According to r2SCAN+rVV10, a free-standing (101) film of 8 cation layers cut from polar orthorhombic (Pca21) ZrO2 (polar axis c, 1×2 cell, with 3 × (F⁻ added on the positive face and O replaced by F on the negative face) per 74 Å² cell) (remark: not checked against measurements; includes the effect of the field from its faces' net charge; the bare film is only metastable) has an energy change ΔE on adding charges to the faces of the bare film by uptake of HF and loss of H$_{2}$O (per pair, negative when favoured) of -3.587 eV.
According to one-shot HSE06 on r2SCAN+rVV10 orbitals and geometries, a freestanding (100)-oriented tetragonal Hf$_{0.5}$Zr$_{0.5}$O$_{2}$ (P42/nmc) thin film with a thickness of 8 cation layers (hkl relative to a 3.6 Å × 3.6 Å × 5.2 Å cell, alternating Hf and Zr cation planes, each surface covered with 5 H$_{2}$O per 37 Å² cell) (remark: the same calculation in r2SCAN+rVV10 missed its lab check; the bare film is only metastable; it may have no barrier to the lower form; only metastable) has an energy of adsorption on the initially bare film, per H$_{2}$O (negative when energetically favoured) of -0.985 eV.